Computed values

- zinc-blende CdSe in F-43m, cubic, ε_biax = -0.8% in the (001) plane: DFT-PBEsol density 5.655 g/cm³, mean distance to the nearest neighbour 2.633 Å, shortest distance from Cd to its first shell of neighbours 2.633 Å, longest distance from Cd to its first shell of neighbours 2.633 Å, strain normal to the (001) plane 1.151 %; vs experiment: unstrained CdSe (zincblende, F-43m): density = 5.74 g/cm³ (300 K)
- NiRu2Ga3 in P-3m1: DFT-PBEsol density 10.09 g/cm³, mean distance to the nearest neighbour 2.528 Å, lattice constant a 4.185 Å, lattice constant c 5.103 Å, mean distance from Ru to its 8 nearest neighbours 2.559 Å, mean distance from Ni to its 8 nearest neighbours 2.559 Å